We ran r²SCAN on In on Si's site at the Si core of the Frank partial of vacancy type in SiC (P63mc) (4H polytype, b = 1/4[0001], u = ⟨11-20⟩, stacking-fault plane (0001), lowest-energy core model found, linear defect density 1 per 12.3 Å) and found that its distance between In and its closest neighboring atom at the core, charge 0 is 2.16 Å, its net atomic charge of In at the dislocation core from Löwdin population analysis, charge state 0 is 0.68 e, its lowest-energy site to core center distance (q = 0) is 2.1 Å and its Voronoi excess volume, before segregation, of its most favourable core site at charge 0 is 13.7 %.